HISS gives a (001) film of Au<sub>3</sub>Ag<sub>6</sub>In<sub>2</sub> (thickness ≈ 10 Å, indices referred to the ordered cell, Bi substituted for the outermost Ag) (remark: doubtful) a mean density of states in a window of roughly ±0.2 eV centred on E<sub>F</sub> of 0.217 states/eV per atom. r2SCAN meta-GGA predicts that an oxygen dopant on a chlorine site in a sheet of TeAsCl (1 of 12 replaced) (remark: doubtful: it includes the strain energy of another functional's geometry) has a substitution energy E<sub>sub</sub> of 0.6 eV. optB88-vdW gives the (110) surface of La3RhSe2 (space group I4/mmm) (12.1 Å film) (remark: doubtful: it includes the strain energy of another functional's geometry) a surface energy γ of 0.7 J/m^2. DFT-LDA predicts that the (100) surface of orthorhombic ordered Hg<sub>0.5</sub>Zn<sub>0.5</sub>Se<sub>0.5</sub>Te<sub>0.5</sub> (space group Pmn2<sub>1</sub>, No. 31) (slab thickness = 4.3 Å) has a conduction band minimum below the vacuum level of 3.6 eV. r2SCAN+D3(BJ) predicts that an antimony dopant on a tellurium site (next to 3 Hf) in trigonal HfSnSe<sub>2</sub>Te<sub>2</sub> (space group P3m1, No. 156) (1 of 8 replaced) has a length of lattice vector a of 3.887 Å, a unit-cell parameter c of 13.03 Å, an avg. dopant–NN distance (3 neighbors) of 2.933 Å and a relative change in volume per atom of -1.308 %. r2SCAN+D3(BJ) predicts that a neutral tin vacancy defect in orthorhombic Ca<sub>3</sub>SnF<sub>2</sub> (space group Cmcm, No. 63) (24-atom simulation cell, with respect to the elemental phases) has an E<sub>form</sub> of 4.2 eV. HSE12s predicts that the (100) surface of Ta3Pd (space group Cmmm) (6.9 Å film) has a work function φ of 4.1 eV. HSEsol+SOC predicts that the (110) surface of Ta5Ru (space group P4/mmm) (9.1 Å film) has a work function φ of 4.8 eV. HLE17 gives BeAg2SiTe3Se (space group P1) (remark: doubtful) a conduction-band effective mass of 0.20 m_0. HISS+SOC predicts that the (100) surface of tetragonal AlHfNbO<sub>6</sub> (space group P4<sub>2</sub>nm, No. 102) (slab thickness = 9.3 Å) has a calculated band-gap energy of 5.1 eV. r2SCAN+SOC gives an indium dopant on a gallium site (site 2 of 3) in orthorhombic Ca<sub>2</sub>Au<sub>3</sub>Ga<sub>4</sub>Al (space group C222, No. 21) (1 of 12 replaced) a mean density of states in a window of roughly ±0.4 eV centred on E<sub>F</sub> of 0.388 states/eV per atom. r2SCAN meta-GGA gives the (010) surface of HfSn2GeO8 (space group Cmmm) (10.0 Å film) a conduction band minimum below the vacuum level of 5.6 eV.